DFT results

Y on Zr's site in monoclinic ZrO2 (space group P21/c) (charge +1, spin 1, about C1 symmetry, nucleus: O with 2 Zr at 2.12 to 2.14 Å, 1 O at 2.26 Å and 1 Y at 2.26 Å, 2.65 Å from the atom with the most spin) was studied in HSE06 (remark: a lower, rearranged state exists), where its ¹⁷O A_iso equals -33.1 MHz, its anisotropic ¹⁷O hyperfine coupling constant b (A∥ = a + 2b) equals -36.8 MHz, its ¹⁷O quadrupole coupling constant equals -8.43 MHz, its ηQ equals 0.18, its net unpaired spin inside the atomic Voronoi polyhedron equals 0.470 electrons and its site-projected net spin of s character (PAW sphere) equals 0.011 electrons.
Vanadium (V, which isn't a vacancy) on Al's site in alpha-Al2O3 (space group R-3c) (charge +1, spin 1/2, about C1 symmetry, nucleus: O with 3 Al at 1.87 to 2.01 Å and 1 V at 1.88 Å, 1.88 Å from the atom with the most spin) was studied in PBEsol on HSE06 geometries, where its ¹⁷O A_iso equals 3.27 MHz, its anisotropic ¹⁷O hyperfine coupling constant b (A∥ = a + 2b) equals -6.45 MHz, its ¹⁷O quadrupole coupling constant equals -1.70 MHz and its net unpaired spin inside the atomic Voronoi polyhedron equals 0.026 electrons.